Computed values

Within LAK on r2SCAN geometries, an O atom (bonded to 1 In, 2 Ga and 1 Zn; 3.13 Å from the defect) at an O vacancy (charge +2; the missing O was bonded to 3 In; nearest metals In at 2.2 Å, In at 2.3 Å, In at 2.4 Å, Zn at 2.8 Å and Ga at 3.4 Å) in amorphous InGaZnO4 quenched at 3 K/ps (remark: such values missed their lab check; a learned potential made the glass; includes a lasting rearrangement of the glass) is found to have a ¹⁷O quadrupolar coupling constant C_Q of -1.86 MHz.